Computed values

BSnN2Cl (space group I-4m2); PET-MAD-S 1.6 (machine-learned potential); lowest ω_opt(Γ) (< 0 if imaginary): 152.4 1/cm
tetragonal SrN2 (strontium diazenide) (space group I4/mmm); rev-vdW-DF2; lowest ω_opt(Γ) (< 0 if imaginary): 245.7 1/cm
trigonal MgCdSTe (space group P3m1), (0001) biaxial strain, ε = +3%; PBE+D3(BJ); lowest ω_opt(Γ) (< 0 if imaginary): 37.20 1/cm
rhombohedral Ge3C (space group R3m); GFN1-xTB (tight binding); lowest ω_opt(Γ) (< 0 if imaginary): 62.86 1/cm
hexagonal Na6AsBi (space group P-6m2); DFT-PBE; lowest ω_opt(Γ) (< 0 if imaginary): 44.37 1/cm
tetragonal HfZrS4 (space group P-4m2); PET-OMAD-S (machine-learned potential); lowest ω_opt(Γ) (< 0 if imaginary): -62.20 1/cm
cubic LiCoSc2 (space group Fm-3m), same cell size and shape as LiRhSc2; DFT-r2SCAN (remark: doubtful: differences from other cells or methods may come from unequal k-meshes, smearings or other settings); lowest ω_opt(Γ) (< 0 if imaginary): 153.3 1/cm
hexagonal Sn3P4 (space group P63/m); DFT-PBEsol; lowest ω_opt(Γ) (< 0 if imaginary): -150.2 1/cm
monoclinic CoMnV2O7 (space group C2); SevenNet-l3i5 (machine-learned potential); lowest ω_opt(Γ) (< 0 if imaginary): 71.33 1/cm
cubic ZrO2 (space group Fm-3m), at 2 GPa; rigid-ion Morse (force field); lowest ω_opt(Γ) (< 0 if imaginary): 444.5 1/cm
monoclinic Ta2TiCN2 (space group Pm); MACE-MPA-0 (machine-learned potential); lowest ω_opt(Γ) (< 0 if imaginary): 96.61 1/cm
α-stannous oxide (space group P4/nmm), (001) biaxial strain, ε = +2.4%; optB88-vdW; lowest ω_opt(Γ) (< 0 if imaginary): 108.4 1/cm
alpha-CsPbI3 (space group Pm-3m); CHGNet 0.3.0 (machine-learned potential); lowest ω_opt(Γ) (< 0 if imaginary): -53.57 1/cm
rhombohedral PbAs2S2Te2 (space group R3m); DFT (LDA); lowest ω_opt(Γ) (< 0 if imaginary): -36.70 1/cm
L12 Pt3Ga (space group Pm-3m); SevenNet-0 (machine-learned potential); lowest ω_opt(Γ) (< 0 if imaginary): 52.01 1/cm
trigonal GeSi5 (space group P3m1); GFN1-xTB (tight binding); lowest ω_opt(Γ) (< 0 if imaginary): 51.20 1/cm
C15 HfZn2; DFT-PBEsol; lowest ω_opt(Γ) (< 0 if imaginary): 99.04 1/cm
orthorhombic In3Ga2AlSb6 (space group C222); PET-OMAD-S (machine-learned potential); lowest ω_opt(Γ) (< 0 if imaginary): 44.42 1/cm
cubic Ge5C3 (space group P-43m); DFT (LDA); lowest ω_opt(Γ) (< 0 if imaginary): 150.3 1/cm
rhombohedral Ti4Co7Ge3Si3 (space group R3m); PET-OMat-S (machine-learned potential); lowest ω_opt(Γ) (< 0 if imaginary): 84.15 1/cm
cubic K2TaPO6 (space group Fm-3m); DFT-PBEsol; lowest ω_opt(Γ) (< 0 if imaginary): 200.6 1/cm; relative permittivity εr (electronic contribution, averaged over directions): 4.911; n_avg (long-wavelength limit, mean over directions): 2.216; birefringence Δn (ne − no): 0.000
GeSe (germanium monoselenide), freestanding sheet; DFT-PBE; lowest ω_opt(Γ) (< 0 if imaginary): 73.45 1/cm
tetragonal Li2ZrWO6 (space group P4/m); DFT-PBEsol; lowest ω_opt(Γ) (< 0 if imaginary): -258.5 1/cm; relative permittivity εr (electronic contribution, averaged over directions): 5.667
rhombohedral Al2AsSb (space group R3m), +3% [1-100]/[0001] shear strain; DFT (LDA); lowest ω_opt(Γ) (< 0 if imaginary): 55.99 1/cm
tetragonal CaMgTi2O6 (space group I-42m); MACE-MPA-0 (machine-learned potential); lowest ω_opt(Γ) (< 0 if imaginary): -204.3 1/cm
orthorhombic TiMoSi2 (space group Pmm2); MACE-MPA-0 (machine-learned potential) (remark: doubtful: it relaxed to a cell whose proportions differ from the given one's by over 8%); lowest ω_opt(Γ) (< 0 if imaginary): 82.94 1/cm
MgGeNAs (space group P3m1), on the lattice of MgGeNSb; MACE-MPA-0 (machine-learned potential); lowest ω_opt(Γ) (< 0 if imaginary): 135.4 1/cm
Cd2AsBr (space group P3m1); PBE+D3(BJ); lowest ω_opt(Γ) (< 0 if imaginary): 28.37 1/cm
orthorhombic VSeO5 (space group Pnma); SevenNet-l3i5 (machine-learned potential); lowest ω_opt(Γ) (< 0 if imaginary): -356.5 1/cm
In2B2PBi3 (space group Pmm2); PET-MAD-S 1.6 (machine-learned potential) (remark: doubtful: it relaxed to a cell whose proportions differ from the given one's by over 8%); lowest ω_opt(Γ) (< 0 if imaginary): 15.85 1/cm
rhombohedral AuSbSSe (space group R3m); DFT-PBEsol; lowest ω_opt(Γ) (< 0 if imaginary): 37.38 1/cm
hexagonal Zr3Si3N8 (space group P-6); PET-OMat-S (machine-learned potential); lowest ω_opt(Γ) (< 0 if imaginary): -111.7 1/cm